Calculated properties

DFT (r2SCAN) predicts that Nb2 Pt3 Ta1 (Pmma, orthorhombic) has a DOS at the Fermi level of 0.44 per eV per atom.

DFT (r2SCAN) gives Ag4 In1 Zn3 (Immm, orthorhombic) a DOS at the Fermi level of 0.21 per eV per atom.

DFT (r2SCAN) predicts that Cr1 V11 (Cmmm, orthorhombic) has a DOS at the Fermi level of 1.34 per eV per atom.

DFT (r2SCAN) gives B6 Mg2 Rh1 (Pbam, orthorhombic) a DOS at the Fermi level of 0.070 per eV per atom.

DFT (r2SCAN) gives La2Pd4Ga3Bi (P-4m2) a DOS at the Fermi level of 0.56 per eV per atom.

DFT (r2SCAN) predicts that Al7 Cu1 La2 (P4mm, tetragonal) has a DOS at the Fermi level of 0.27 per eV per atom.

DFT (r2SCAN) predicts that MnAu3In (P21/m) has a DOS at the Fermi level of 0.26 per eV per atom.

DFT (r2SCAN) predicts that Co8 Ga3 Ge1 Ti4 (R-3m, rhombohedral) has a DOS at the Fermi level of 0.32 per eV per atom.